Simulation summary

Within r2SCAN+rVV10, H2 Ni1 O4 Sn1 in Pc, monoclinic is found to have a net spin moment of 0.00 Bohr magnetons per atom.
Within DFT (PBE), sodium pyrosulfate in C2, monoclinic is found to have a net spin moment of 0.00 Bohr magnetons per atom.
C2 K1 O6 Yb1 in C2/c, monoclinic was studied in DFT (r2SCAN) (remark: the magnetic order is undecided), where its net spin moment equals 0.10 Bohr magnetons per atom.
Within DFT (r2SCAN), Tb8CoGa3 in P63mc (remark: 4f moments left out; the magnetic order is undecided) is found to have a net spin moment of 0.00 Bohr magnetons per atom.